First-principles data

amorphous HfO2, reaction Hf-O + NH3 → Hf-NH2 + H-O of one molecule with one Hf-O bond, at one 1.92 Å bond picked for a low transition state and for a low product, with the attacked Hf bonded to 7 O, and the leaving O to 2 Hf at an angle of 113° to the bond, with the molecule beside it, before it reacts | r²SCAN+rVV10 (remark: a learned potential made the glass; other bonds change too) | distance of the departing oxygen atom from the attacked hafnium atom 1.94 angstrom | internuclear distance r between the attacked hafnium and the nitrogen of the attacking molecule 2.98 angstrom | interatomic distance between the reacting molecule's N and the migrating H 1.02 angstrom | O···H distance (leaving atom to transferred atom) 1.89 angstrom
vitreous Hf2Si2O5N2, reaction Hf-O + H2O → Hf-OH + H-O of one molecule with one Hf-O bond, at one 2.11 Å bond picked as typical, with the attacked Hf bonded to 4 O and 2 N, and the leaving O to 1 Si and 2 Hf at angles of 97° and 100° to the bond, with the molecule beside it, before it reacts | r²SCAN+rVV10 (remark: a learned potential made the glass; other bonds change too) | distance of the departing oxygen atom from the attacked hafnium atom 2.12 angstrom | internuclear distance r between the attacked hafnium and the oxygen of the attacking molecule 3.45 angstrom | interatomic distance between the reacting molecule's O and the migrating H 0.98 angstrom | O···H distance (leaving atom to transferred atom) 3.52 angstrom
amorphous HfAl2O5, reaction Hf-O + H2O → Hf-OH + H-O of one molecule with one Hf-O bond, at one 2 Å bond picked as typical, with the attacked Hf bonded to 7 O, and the leaving O to 1 Al and 2 Hf at angles of 103° and 121° to the bond, with the molecule beside it, before it reacts | r²SCAN+rVV10 (remark: a learned potential made the glass) | distance of the departing oxygen atom from the attacked hafnium atom 2.02 angstrom | internuclear distance r between the attacked hafnium and the oxygen of the attacking molecule 2.20 angstrom | interatomic distance between the reacting molecule's O and the migrating H 1.00 angstrom | O···H distance (leaving atom to transferred atom) 3.43 angstrom
amorphous HfSiO4, reaction Hf-O + NH3 → Hf-NH2 + H-O of one molecule with one Hf-O bond, at one 2.07 Å bond picked as typical, with the attacked Hf bonded to 6 O, and the leaving O to 1 Si and 2 Hf at angles of 100° and 141° to the bond, with the molecule beside it, before it reacts | r²SCAN+rVV10 (remark: a learned potential made the glass) | distance of the departing oxygen atom from the attacked hafnium atom 2.08 angstrom | internuclear distance r between the attacked hafnium and the nitrogen of the attacking molecule 2.30 angstrom | interatomic distance between the reacting molecule's N and the migrating H 1.02 angstrom | O···H distance (leaving atom to transferred atom) 2.50 angstrom